With PET-OMat-S (machine-learned potential), we obtain for TiPtCoCu intermetallic (P21/m) a mean atomic volume of 13.3 Å3/atom.

With EAM (force field), we obtain for Ti2TaAl9 intermetallic (C2/m) a mean atomic volume of 16.8 Å3/atom.